Calculated properties

bare GaAs(110) surface, surface As atom (bonded to 3 Ga and As; 0.2 Å below the adsorbate-free surface's top heavy atom) beside reacted N2O (split into N2 (with no bond to the surface) and O (on Ga)), surface coverage 0.74 nm⁻² / HSE06 ΔSCF on r²SCAN+rVV10 geometries (remark: its lab check passed, but had no case like this; its calibration, in a metal, may not carry over; other products may be lower) / As 3d5/2 BE (vs. E_vac of the adsorbate-free surface, one-point calibration to experiment): 46.25 eV
distorted cubic TaN(100) without adsorbates, As atom (bonded to 3 H, and to Ta of the surface) of intact adsorbed AsH3, surface coverage 0.65 nm⁻² / PBEsol ΔSCF on r²SCAN+rVV10 geometries (remark: its lab check passed, but had no case like this; the thin slab distorts; the surface is metastable, as it has a lower form; the slab is probably too thin, so it may be 0.4 eV off; its calibration, in a metal, may not carry over; at best metastable, as a reacted form is lower) / EB(As 3d5/2) (EF = 0, calibrated to one experimental line): 43.52 eV